| crystal | space group | case | theory | remark | result |
|---|---|---|---|---|---|
| 4H-SiC | P6$_3$mc | complex formed by a carbon self-interstitial and the oxygen interstitial (C$_{i}$–O$_{i}$), 4H polytype, charge -1, spin 1/2, about Cs symmetry, nucleus: C with 1 C at 1.41 Å and 2 Si at 1.76 to 1.82 Å, part of the defect and with the most spin | DD-PBE0 on HSE06 geometries | - | ¹³C Fermi contact term a 36.3 MHz; ¹³C anisotropic hyperfine parameter b (A∥ = a + 2b) 52.3 MHz; net unpaired spin inside the atomic Voronoi polyhedron 0.555 electrons |
| gaseous RuCl2(CO)4 | - | name: tetracarbonyldichlororuthenium | binary-encounter-Bethe (BEB) theory on Hartree-Fock orbitals with an ωB97M-V threshold | not checked against measurements; Hartree-Fock's electronic state may differ from DFT's | Maxwellian EII rate coefficient at kT_e = 2 eV 5e-16 m³/s; Maxwellian EII rate coefficient at kT_e = 3 eV 3.9e-15 m³/s; Maxwellian EII rate coefficient at kT_e = 5 eV 2.5e-14 m³/s; Maxwellian EII rate coefficient at kT_e = 10 eV 1.3e-13 m³/s |
| *MoO$_2$Cl$_2$ + *SiH$_3$ → *MoO$_2$Cl + *SiH$_3$Cl on Si-terminated Mo$_5$Si$_3$(110) | - | - | rev-vdW-DF2 | - | transition-state Mo–Cl bond length for the bond being broken 2.59 Å; Cl–Si distance in the transition state, forming bond 2.56 Å; imaginary frequency of the transition state (magnitude, rigid slab) 66 cm^-1; q$_{Bader}$(ads) at the TS -2.07 e; ZPE correction to the forward barrier -0.06 eV |
| vacuum-separated HfO$_2$ (100) slab containing 6 cation planes and constructed from the non-centrosymmetric orthorhombic structure (space group Pca2_1) | - | polar direction c, strained -1.5% along both in-plane directions, no surface passivation | r²SCAN+rVV10 | not checked against measurements; the k-mesh can miss a band edge | electron affinity (EA) based on the bulk conduction band edge, averaged over the top and bottom surfaces 3.15 eV |